Calculations on Fr2Rh3O4 (Fmmm, No. 69) with DFT (r2SCAN) yield a net magnetic moment of 0.00 μB per atom.

With DFT (r2SCAN), we obtain for U2N2S (P-3m1, No. 164) a net magnetic moment of 0.00 μB per atom.